DFT results

| Crystal | Symmetry | Theory | Result |
|---|---|---|---|
| Tm2Mo2C3 | C2/m | r2SCAN meta-GGA | avg. Bader vol. (Tm) 14.4 Å3; avg. Bader vol. (Mo) 16.1 Å3; avg. Bader vol. (C) 13.1 Å3 |
| A15 Ta3Ge | - | r2SCAN meta-GGA | avg. Bader vol. (Ta) 16.6 Å3; avg. Bader vol. (Ge) 18.4 Å3 |
| Cs2BaPaSe4 | P2/m | r²SCAN+rVV10 | mean atomic volume 36.8 A^3/atom |
| CuInTeO6 | P42nm | r2SCAN meta-GGA | maximum spin moment within an atomic sphere 1.02 μB; total energy of the lowest non-AM ordering minus that of the lowest AM ordering -48 meV per magnetic atom |
| MnTh2Se5 | C2/c | r²SCAN+rVV10 | effective hole mass along a direction tilted 9° from the normal to the b–c plane 0.47 mₑ; hole effective mass along [010] 0.90 mₑ; m_h* (9° from c) 1.3 mₑ |
| Zr2Ir3Si4 | Cmce | r2SCAN meta-GGA | shortest Ir–Si distance 2.39 angstrom; shortest Zr–Si distance 2.84 angstrom |
| NiAs-type PtSn | P63/mmc | r2SCAN meta-GGA | ρλ figure of merit along the worst transport axis 16.1 ×10⁻¹⁶ Ω m² |
| ordered SrSe0.25S0.75 | P4/mmm | r²SCAN + spin-orbit coupling | valence-band Δ_SO 0.23 eV; spin splitting ΔE_VB 0.00 meV; valence-band linear Rashba/Dresselhaus spin-splitting coefficient 0.00 eV Å; conduction-electron spin splitting 0.00 meV; conduction-band spin-splitting coefficient α 0.00 eV Å |
| Cu3CoO6 | Cmmm | r²SCAN+U | average Bader charge of Cu 1.39 e; average Bader charge of Co 1.56 e; average Bader charge of O -0.95 e |
| NaRh2GeAs | I4mm | r2SCAN meta-GGA | mean atomic volume 17.6 A^3/atom |
| Zr6Zn5Sn | Immm | r2SCAN meta-GGA | Sn 5p PDOS per atom integrated over occupied states 3.3; Sn 5p-band center vs. E_F (occupied states) -3.00 eV |
| Rb2KCdCl5 | Immm | r²SCAN+rVV10 | electron DOS effective mass 0.49 mₑ; effective density of states in the conduction band at 300 K 8.7e+18 cm⁻³; energy separation to the next conduction band 1.22 eV; m_h* 1.7 mₑ; effective hole mass for density of states calculations 6.5 mₑ; N_v at 300 K 4.1e+20 cm⁻³ |
| CrOF | Cmcm | r²SCAN+U+rVV10 | m_e* 1.60 mₑ |
| TiV2Sn | Ama2 | r2SCAN meta-GGA | mean atomic volume 16.6 A^3/atom |
| NiRu3Ir12 | P4/mmm | r2SCAN meta-GGA | maximum spin moment within an atomic sphere 0.60 μB |
| Fr3KCd2F9 | P-3m1 | r2SCAN meta-GGA | average Bader charge of Fr 0.94 e; average Bader charge of K 0.89 e; average Bader charge of Cd 1.56 e; average Bader charge of F -0.76 e |
| ZnMn3O6 | P21/c | r²SCAN+U | shortest Mn–O distance 1.85 angstrom; shortest Zn–O distance 1.86 angstrom |
| CrNiRhIr | Pmm2 | r2SCAN meta-GGA | shortest Ni–Rh distance 2.59 angstrom; shortest Cr–Ir distance 2.60 angstrom; shortest Ni–Ir distance 2.60 angstrom |
| CuPSe4 | C2/c | r²SCAN+rVV10 | average Bader charge of Cu 0.53 e; average Bader charge of P 0.54 e; average Bader charge of Se -0.27 e |
| orthorhombic ZnSiN2 | Pna21 | r2SCAN meta-GGA | K/μ 1.69; longitudinal speed of sound 8.84 km s⁻¹; v_t 5.09 km s⁻¹; mean sound velocity v_m 5.65 km s⁻¹; θ_Debye 773 K; κ_L,min 2.2 W m-1 K-1 |
| Rb8Pt3O8 | C2/m | r²SCAN+rVV10 | cohesive energy with SOC 3.57 eV/atom |
| RbTlIrF6 | P-31c | r2SCAN meta-GGA | electron DOS effective mass 22 mₑ; effective density of states in the conduction band at 300 K 2.6e+21 cm⁻³; separation between the lowest conduction band and the next one of the same spin 1.99 eV; m_h* 26 mₑ; effective hole mass for density of states calculations 17 mₑ; N_v at 300 K 1.7e+21 cm⁻³ |
| SrCa(O2)2 | C2/m | r2SCAN meta-GGA | stiffness coefficient c11 158 GPa; stiffness coefficient c12 51.2 GPa; stiffness coefficient c13 79.1 GPa; stiffness coefficient c22 219 GPa; stiffness coefficient c23 43.0 GPa; stiffness coefficient c33 73.8 GPa |
| Zr3NiN | Cmcm | r2SCAN meta-GGA | Zr 4d PDOS per atom integrated over occupied states 2.9; Zr 4d-band center vs. E_F (occupied states) -2.20 eV; Ni 3d PDOS per atom integrated over occupied states 8.8; Ni 3d-band center vs. E_F (occupied states) -2.34 eV; N 2p PDOS per atom integrated over occupied states 4.1; N 2p-band center vs. E_F (occupied states) -4.77 eV |
| C23H15NO | P-1 | r²SCAN+rVV10 | hull distance 223 meV per atom; energy of cohesion 5.48 eV/atom; mass per unit volume 1.46 g/cm3 |
| Nb2V3Mo | R-3m | r2SCAN meta-GGA | shortest V–Mo distance 2.53 angstrom; shortest Nb–V distance 2.97 angstrom |
| Mg2Pt3In | Cmmm | r2SCAN meta-GGA | bulk modulus K 151 GPa |
| Sr2InBiAs | P21/m | r²SCAN+rVV10 | small-sphere absorption in water over the 400–700 nm range 24 μm²/μm³; small-sphere absorption in water over the 700–1350 nm range 6.9 μm²/μm³ |
| K2Cu3FeF12 | P1 | r²SCAN+U | hull distance 13 meV per atom; mass per unit volume 3.41 g/cm3 |
| AgGa3Al3 | P-1 | r2SCAN meta-GGA | Ag 4d PDOS per atom integrated over occupied states 9.7; Ag 4d-band center vs. E_F (occupied states) -5.91 eV; Ga 4s PDOS per atom integrated over occupied states 1.2; Ga 4s-band center vs. E_F (occupied states) -5.59 eV; Ga 4p PDOS per atom integrated over occupied states 2.0; Ga 4p-band center vs. E_F (occupied states) -4.49 eV |
| MnIn2Br6Cl2 | C2/m | r²SCAN+U+rVV10 shifted to the HSE06 gap | lowest photon energy with direct absorption coefficient α_dir ≥ 1 μm⁻¹ 3.74 eV; theoretical blueshift of the absorption onset from the bandgap 0.34 eV; lowest photon energy with direct absorption coefficient α_dir ≥ 10 μm⁻¹ 4.49 eV; direct contribution to the absorption coefficient at 589 nm 0.00 per μm; ideal solar conversion efficiency of a 0.5 micron thick PV cell without phonon-assisted absorption 0.4 % |
| LaNi5B2 | Immm | r2SCAN meta-GGA | B 2p PDOS per atom integrated over occupied states 2.7; B 2p-band center vs. E_F (occupied states) -4.14 eV |